First-principles data

Within r2SCAN+U shifted to the HSE06 gap, Na2CeVO4 (P2/m) is found to have a RI (long-wavelength limit) of 2.22, an optical permittivity ε_opt of 4.92, a refractive index at 589 nm of 2.92, a zero-frequency electronic birefringence Δn(0) of 0.651, a Δn at 589 nm of 1.696 and a direct absorption edge (α = 1 μm⁻¹) of 1.89 eV.

Within r2SCAN+rVV10 shifted to the HSE06 gap, monoclinic K3YNp2S6 (No. 12) is found to have a RI (long-wavelength limit) of 2.34, an optical permittivity ε_opt of 5.49, a refractive index at 589 nm of 2.65, a zero-frequency electronic birefringence Δn(0) of 0.365, a Δn at 589 nm of 0.675 and a direct absorption edge (α = 1 μm⁻¹) of 1.78 eV.

monoclinic Rb2CeTe3 (No. 12) was studied in r2SCAN shifted to the HSE06 gap+SOC, where its RI (long-wavelength limit) equals 2.60, its optical permittivity ε_opt equals 6.75, its refractive index at 589 nm equals 2.47, its zero-frequency electronic birefringence Δn(0) equals 0.279, its Δn at 589 nm equals 0.041 and its direct absorption edge (α = 1 μm⁻¹) equals 1.32 eV.

Within r2SCAN shifted to the HSE06 gap, monoclinic LaCuF5 (No. 15) is found to have a RI (long-wavelength limit) of 1.47, an optical permittivity ε_opt of 2.16, a refractive index at 589 nm of 1.48, a zero-frequency electronic birefringence Δn(0) of 0.044, a Δn at 589 nm of 0.049 and an Abbe number of 70.